Computed values

When the gas-phase dissociative ionization e⁻ + MoO2Cl(NMe2) → MoOCl(NMe2) + O⁺ + 2 e⁻ is calculated with r²SCAN-D4//ωB97X-D3(BJ) (remark: not checked against measurements; a ground state's spin is unsure), the thermochemical threshold energy at 0 K is 20.53 eV.
We ran GGA-PBEsol on C at the asymmetric 61.9° grain boundary (1 -5 5)/(-7 -1 1) (Σ17) in bcc Mo (lowest arrangement found, 1.41 solute atoms per nm²) (remark: not checked against measurements) and found that its segregation energy from its most stable site in bulk Mo (negative if bound) (mean per solute atom) is -2.44 eV.
We ran rev-vdW-DF2 on CH3C(O)CHC(O)O adsorbed on the Cu (111) facet and found that its net Bader charge on the adsorbate is -1.15 e, its work function change on adsorption (one adsorbate per 0.9 nm²) is -0.20 eV and its highest harmonic wavenumber of the adsorbate is 3069 cm-1.
We ran RPBE on substitutional S on the Si sublattice at the Σ5 (310)/[001] STGB in fluorite CoSi2 (1 solute atom per 0.89 nm²) (remark: not checked against measurements; the host has moments that may be an artifact; the fracture surfaces are metastable) and found that its Rice-Wang change in the work of separation per solute atom (negative if embrittling) (solute at its most stable site on either fracture surface) is -1.18 eV.
When the Ir interstitial (Ir_i) in quartz (silicon dioxide) (space group #154) (ground-state configuration in each charge state) is calculated with r²SCAN (remark: the supercell may bias an open shell's anisotropy; not checked against measurements), the lowest principal value of the elastic dipole (positive if it expands the crystal) (charge +1, Fermi level at the valence band top) is 3.2 eV, the middle principal value of the elastic dipole (positive if it expands the crystal) (charge +1, Fermi level at the valence band top) is 4.3 eV and the highest principal value of the elastic dipole (positive if it expands the crystal) (charge +1, Fermi level at the valence band top) is 6.8 eV.
We ran scalar-relativistic Hartree-Fock on an isolated pair of neutral Zr and I atoms (lowest electronic state found, relative to the separate atoms) (remark: not checked against measurements) and found that its interaction energy (0.35 Å apart) is 8323.5 eV, its interaction energy (0.4 Å apart) is 5712.0 eV, its interaction energy (0.45 Å apart) is 4096.8 eV, its interaction energy (0.5 Å apart) is 3048.3 eV, its interaction energy (0.6 Å apart) is 1772.1 eV and its interaction energy (0.7 Å apart) is 1042.8 eV.
When slip by 1/2[1-10] on (111) in Al3Sc (space group Pm-3m) (between atomic planes 2.29 Å apart, under 3% compressive strain along the plane's normal, counting the work against that constant stress) is calculated with r²SCAN (remark: not checked against measurements), the unstable stacking fault energy (relaxed only along the normal) is 1273 mJ/m², the fraction of the slip at the energy's maximum (relaxed only along the normal) is 0.6, the greatest restoring stress (relaxed only along the normal) is 12.30 GPa and the fault energy after the whole slip (relaxed only along the normal) is 728 mJ/m².
We ran CCSD(T)//ωB97X-D3(BJ) on the unimolecular decomposition of ReCl4(g) to ReCl3(g) and Cl(g) (remark: not checked against measurements) and found that its bond dissociation energy at 0 K is 3.13 eV.
When a (111)-stacked superlattice of perovskite-structured SrTiO3 and LaScO3 (alternating 2 and 2 cation planes, zero stress, space group P1) is calculated with GGA-PBEsol (remark: not checked against measurements), the lowest zone-center optical phonon (40-atom cell, no LO-TO splitting) is 71 cm-1 and the highest zone-center optical phonon (40-atom cell, no LO-TO splitting) is 763 cm-1.
We ran r²SCAN on HSE06 geometries on the complex formed by the C interstitial and a substitutional S impurity (C_i–S_Si) in Si (elemental silicon) (q = +1, S = 1/2, approximate Cs symmetry) and found that its net spin on all the C atoms is 0.42 electrons, its net spin on all the S atoms is 0.01 electrons and its net spin on all the Si atoms is 0.57 electrons.
We ran r²SCAN on an O atom (bonded to 1 In, 1 Ga and 1 Zn; 1.59 Å from the defect) at an O vacancy holding two H (charge +2; as one H on metal and a hydroxyl; the missing O was bonded to 2 In, 1 Ga and 1 Zn; nearest metals Ga at 2.0 Å, In at 2.2 Å, Zn at 2.5 Å, In at 2.5 Å and Zn at 3.2 Å) in amorphous InGaZnO4 (remark: not checked against measurements; a learned potential made the glass; without the cell's charged background, about 0.2 eV higher per unit of positive charge; with the core hole its sign may differ) and found that its initial-state O 1s binding-energy shift (relative to its element's mean in the defect-free film) is 0.20 eV and its initial-state O 1s binding-energy shift (relative to the same atom without the defect) is 0.53 eV.
We ran transition-state theory on r²SCAN+rVV10 on the reaction Si-O + HF → Si-F + H-O of one molecule with one Si-O bond in a-SiO2 (1 OH per 6 Si, Si36O75H6 supercell) (single typical site: bond length 1.61 Å, Si under attack with 4 O neighbors, departing O with 2 Si neighbors and a bond angle of 156°) (remark: not checked against measurements; the glass is a bond-switching model; rough, as the saddle's unstable mode wasn't resolved; the attacked bond doesn't fully break; no tunnelling or back reaction) and found that its log10 of the prefactor in s⁻¹ (including the zero-point term, 900 °C) is 12.3.
We ran r²SCAN on Sr+Sn co-substituted rocksalt AlN (cation-site fractions: 4.17% Sr, 4.17% Sn) (no applied stress, one SQS realization with cell contents Al44Sr2Sn2N48) (remark: not checked against measurements) and found that its lattice constant a is 4.132 Å.
When the reaction O-H* + AlMe3 → O-AlMe2* + CH4 (AlMe3 = trimethylaluminium) on Cu2O(100) with 5.6 bridging OH per nm² (a model of copper's native oxide) (1.43 nm² cell, gas at 10 Pa) is calculated with transition-state theory on rev-vdW-DF2//r²SCAN+rVV10 (remark: this method missed its lab check on sticking probabilities), the Arrhenius activation energy of the reaction from the adsorbed state (250 °C) is 0.37 eV, the log10 of the rate constant of the reaction from the adsorbed state in s⁻¹ (250 °C) is 9.2, the log10 of the reverse rate constant in s⁻¹ (250 °C) is -1.7 and the log10 of the reaction probability per collision (250 °C) is 0.0.
We ran rev-vdW-DF2 on the dissociation of adsorbed HCHO into adsorbed HCO and H on the Al/Rh-terminated RhAl(110) surface and found that its C-H distance in the transition state (breaking bond) is 1.55 Å, its magnitude of the transition state's imaginary frequency (rigid slab) is 670 cm-1, its net Bader charge on the adsorbate in the transition state is -0.83 e and its zero-point correction to the forward barrier is -0.16 eV.
When an isolated Ti⁰–Ti⁰ atom pair (lowest electronic state found, classical scattering, repulsive part of the potential, vs. center-of-mass energy) is calculated with scalar-relativistic PBE0 (remark: not checked against measurements), the momentum-transfer cross section (at 100 eV) is 3.05 Å², the momentum-transfer cross section (at 300 eV) is 1.83 Å², the momentum-transfer cross section (at 1000 eV) is 0.970 Å² and the momentum-transfer cross section (at 3000 eV) is 0.459 Å².
When the hop of a host Ca atom into an adjacent Ca vacancy in CaSi (calcium monosilicide) (space group #63) (hop length 3.9 Å, hop vector (0, 0, -1) in units of the lattice vectors a, b, c) is calculated with RPBE (remark: not checked against measurements), the energy barrier is 1.59 eV.
We ran r²SCAN on interfacial F in the Mo(110)/N-TaN(0001) coincidence interface (N-terminated TaN, WC structure type) (A = 1.05 nm² per solute, coincidence lattice of 15:14 surface meshes, azimuthal rotation 0.4°, TaN strained by 1.4% and -0.7%) (remark: this method missed its lab check; an idealized interface, with no sites tried inside the TaN; the fracture surfaces are metastable; the host has moments that may be an artifact) and found that its Rice-Wang change in the work of separation per solute atom (negative if embrittling) (solute on the TaN fracture surface) is -4.52 eV and its change in the work of separation per area (solute on the TaN fracture surface) is -0.69 J/m².
When rhodium interstitial in amorphous HfO2 (q = -1, E_F = E_g/2 above the VBM, average of the lowest-energy sites of all cells) is calculated with r²SCAN (remark: not checked against measurements; a learned potential made the glass; the glass settled further in some cells), the solution energy (against bulk Rh) is 3.07 eV and the solution energy (against a free Rh atom) is -2.34 eV.
When C2H4O2(aq) (singlet, protonated at carboxyl O; ligand, in any protonation state: acetate) is calculated with B3LYP-D4/C-PCM with no outer waters, the O-H bond length of the most positive H is 0.976 Å and the zero-point energy is 159.4 kJ/mol.
We ran ωB97X-D3(BJ) on gaseous AlOBr⁻ (doublet, anion of: bromooxoaluminium) and found that its Hirshfeld charge on the Al atom is 0.10 e, its Hirshfeld charge on the O atom is -0.71 e, its Hirshfeld charge on the Br atom is -0.39 e, its Hirshfeld spin population on the Al atom is 0.71, its Hirshfeld spin population on the O atom is 0.16 and its Hirshfeld spin population on the Br atom is 0.13.
We ran r²SCAN on cadmium interstitial in amorphous SiO2 (charge state 0, averaged over cells) (remark: not checked against measurements; a learned potential made the glass) and found that its barrier to migrate 10 Å from its lowest site is 1.41 eV.
When the aqueous cleavage of the Si-O bond of Si(OSiH3)2(NH2)-OSiH3 (a cluster model of silicon oxynitride) by water (3 further explicit waters, in pure water, an alternative to the lowest path found, associative path) is calculated with LC-ωPBE-D3(BJ)/SMD//B3LYP-D4 (remark: this method missed its lab check), the Gibbs energy barrier at 25 °C (largest rise from the reactants or any minimum reached first) is 81.6 kJ/mol.
We ran PBE0-D3(BJ)//ωB97X-D3(BJ) on the gas-phase ion-pair formation e⁻ + HfPhCl3 → HfCl3⁺ + Ph⁻ + e⁻ (remark: not checked against measurements) and found that its thermochemical threshold energy at 0 K is 10.59 eV.